First-principles data

Within Boltzmann equation in PET-MAD, on a structure that the potential relaxed and DFT didn't, rhombohedral ScLiS₂ [R3̄m] (temperature: 300, grain: 20) is found to have a share of the lattice thermal conductivity that is tunnelling between modes at 300 K by the Boltzmann equation in a learned potential of 3.63 %, a share of the heat-carrying phonons' scattering that is by four-phonon collisions at 300 K by the Boltzmann equation in a learned potential of 15.8 %, a free path beyond which half of the heat is carried at 300 K by the Boltzmann equation in a learned potential of 13.2 nm, a lattice thermal conductivity along a at 300 K by the Boltzmann equation in a learned potential of 7.18 W/(m K), a lattice thermal conductivity along b at 300 K by the Boltzmann equation in a learned potential of 7.18 W/(m K) and a lattice thermal conductivity along c at 300 K by the Boltzmann equation in a learned potential of 2.25 W/(m K).